Computed values

## H diffusion along the fcc Ir Σ3[1-10](111) STGB
r²SCAN results
remark: this method missed its lab check
Arrhenius activation energy for diffusion along [1-10], including any point-defect formation term: 0.29 eV
Arrhenius activation energy for diffusion along [11-2], including any point-defect formation term: 0.29 eV
activation energy difference relative to bulk diffusion, along the easiest direction: -0.01 eV
difference between grain-boundary and bulk activation energies plus segregation energy (lowest-barrier direction): -0.02 eV